Computed values

At the SCAN+rVV10 level, TiSn2TaSe8 (space group C2/m) shows a density of electronic states g(E) within roughly 0.4 eV on either side of the Fermi level of 0.314 states/eV per atom.
According to HSE06, an Au<sub>Ag</sub> center (next to 2 Ag, 4 Cu, 2 In and 3 Sn) in Ag<sub>3</sub>Cu<sub>2</sub>InSn<sub>2</sub> (space group Pm, No. 6) (on 1 of 12 sublattice sites) has a density of electronic states g(E) within roughly 0.4 eV on either side of the Fermi level of 0.266 states/eV per atom.
According to WC, a Cu<sub>W</sub> center in WAl<sub>5</sub> (space group P6<sub>3</sub>22, No. 182) (on 1 of 6 sublattice sites) has a density of electronic states g(E) within roughly 0.4 eV on either side of the Fermi level of 0.288 states/eV per atom.
At the GGA-PBEsol level, a neutral V<sub>Zr</sub> center in LaZrTe<sub>3</sub> (space group C2/m, No. 12) (30 atoms per supercell) shows a density of electronic states g(E) within roughly 0.4 eV on either side of the Fermi level of 0.402 states/eV per atom.
According to LDA, a neutral Li<sub>i</sub> center in SrHfP<sub>2</sub> (space group R3m, No. 160) (28 atoms per supercell) has a density of electronic states g(E) within roughly 0.4 eV on either side of the Fermi level of 0.225 states/eV per atom.
According to rVV10, Pd substituting for Ta (3-fold site) in TaN (space group P-62m) (1 in 18) has a density of electronic states g(E) within roughly 0.4 eV on either side of the Fermi level of 0.216 states/eV per atom.
At the r²SCAN level, a Sb<sub>Sn</sub> center in NbMoSn<sub>4</sub> (space group I4/mcm, No. 140) (on 1 of 16 sublattice sites) shows a density of electronic states g(E) within roughly 0.4 eV on either side of the Fermi level of 0.553 states/eV per atom.
According to r²SCAN, a neutral v<sub>V</sub> center in VRh<sub>7</sub> (space group Fm-3m, No. 225) (32 atoms per supercell) has a density of electronic states g(E) within roughly 0.4 eV on either side of the Fermi level of 1.034 states/eV per atom.
According to HSE06, a Cd<sub>Al</sub> center (site 1 of 2) in Ni<sub>4</sub>ZnAl<sub>3</sub> (space group P4/mmm, No. 123) (on 1 of 12 sublattice sites) has a density of electronic states g(E) within roughly 0.4 eV on either side of the Fermi level of 0.341 states/eV per atom.
At the GGA-PBEsol level, a Pb<sub>As</sub> center in BaLaNi<sub>2</sub>As<sub>2</sub> (space group P-3m1, No. 164) (on 1 of 8 sublattice sites) shows a density of electronic states g(E) within roughly 0.4 eV on either side of the Fermi level of 0.732 states/eV per atom.
At the OFR2 level, a S<sub>N</sub> center (site 1 of 2) in In<sub>4</sub>N<sub>2</sub>PAs (space group P1, No. 1) (on 1 of 8 sublattice sites) shows a density of electronic states g(E) within roughly 0.4 eV on either side of the Fermi level of 0.112 states/eV per atom.
At the rMS-RPBEl level, V5Se2S2 (space group C2/m) shows a density of electronic states g(E) within roughly 0.4 eV on either side of the Fermi level of 0.643 states/eV per atom.
At the r²SCAN+SOC level, an Ag<sub>Si</sub> center in Ta<sub>2</sub>Si (ditantalum silicide) (space group I4/mcm, No. 140) (on 1 of 8 sublattice sites) shows a density of electronic states g(E) within roughly 0.4 eV on either side of the Fermi level of 0.530 states/eV per atom.
At the r²SCAN level, Fe substituting for In (site 2 of 2) in InSb-IV (space group Cmcm) (1 in 12) (remark: doubtful: the cells may differ in a second way, such as a distortion that only some of them made, so their differences needn't come from the stated change) shows a density of electronic states g(E) within roughly 0.4 eV on either side of the Fermi level of 0.393 states/eV per atom.
According to r²SCAN, a neutral Co<sub>Pt</sub> center in Fe<sub>2</sub>CoPtB<sub>2</sub> (space group Fmm2, No. 42) (36 atoms per supercell) has a density of electronic states g(E) within roughly 0.4 eV on either side of the Fermi level of 0.551 states/eV per atom, a spin polarization near E<sub>F</sub> of -54.48 %, a total spin magnetic moment of the cell of 39.93 μ_B and a highest spin moment of any atom of 2.685 μ_B.
According to HSE06, Ba<sub>6</sub>NO<sub>3</sub>F<sub>2</sub> (space group C2/m, No. 12) has a density of electronic states g(E) within roughly 0.4 eV on either side of the Fermi level of 0.182 states/eV per atom.